AgCo3La6 in P2_1/m; r2SCAN; ΔEf -0.01 eV atom⁻¹
RaAc2F8 in C2/m; r2SCAN; ΔEf -4.39 eV atom⁻¹
Sc6SiTe3Se2 in C2/m; r2SCAN; ΔEf -1.45 eV atom⁻¹
TaPdNiTe3 in P2_1/m; r²SCAN+rVV10; ΔEf -0.42 eV atom⁻¹
CaCu3(P2O7)2 in P21/c; r2SCAN; ΔEf -2.08 eV atom⁻¹
FeCuLa2O6 in C2/m; r²SCAN+U; ΔEf -2.57 eV atom⁻¹
Pd3S2 in R32; r2SCAN; ΔEf -0.28 eV atom⁻¹
AgPd2Ca3 in P4/mmm; r2SCAN; ΔEf -0.55 eV atom⁻¹
Cu3TiS4 in P-43m; r2SCAN; ΔEf -0.74 eV atom⁻¹
Hf2AuZn2 in P4/mbm; r2SCAN; ΔEf -0.38 eV atom⁻¹
PtRh5Ni6 in Immm; r2SCAN; ΔEf 0.01 eV atom⁻¹
Zn2AuPtBa in I4mm; r2SCAN; ΔEf -0.63 eV atom⁻¹